Computed values

gallium(III) nitride, Ga-site Al next to Ga-site Ca, charge +1, spin 1, about C1 symmetry, nucleus: Ga with 4 N at 1.92 to 1.96 Å, 1.96 Å from the atom with the most spin, mean of 2 alike by HSE06 (remark: the isotropic part lacks core polarization) -> isotropic hyperfine parameter a(⁶⁹Ga) -50.8 MHz, dipolar hyperfine coupling T(⁶⁹Ga) (A∥ = A_iso + 2T) 0.97 MHz